Q: What does HSE06 on r²SCAN geometries give for an O atom (bonded to 1 In, 2 Ga and 1 Zn; to 1 In, 1 Ga and 1 Zn without the defect; 2.67 Å from the defect) at an O vacancy holding one H (charge +1; as H on metal; the missing O was bonded to 1 In and 2 Zn; nearest metals Zn at 1.8 Å, In at 2.2 Å, Zn at 2.3 Å, In at 2.8 Å and Ga at 3.1 Å) in a-InGaZnO₄ obtained at a quenching rate of 270 K ps⁻¹ (remark: such values missed their lab check; a learned potential made the glass; includes a lasting rearrangement of the glass)?
A: The C_Q(¹⁷O) is -3.97 MHz.